DFT results

Calculations on Cr2Sr2O7 in C2/m with HSE06 yield a size of the largest magnetic moment inside any chromium atomic sphere of 0.77 μB.